Calculated properties

Q: What does r²SCAN+rVV10 give for CsCdBi (space group P4/nmm)?
A: The percentage of solar radiation absorbed by an opaque slab is 62 %, the visible transmittance T_vis at a film thickness of 10 nm is 25 %, the hyperbolic spectral bandwidth Δ(ħω) is 0.12 eV and the interband ε2 averaged over 800–2500 nm is 3.0.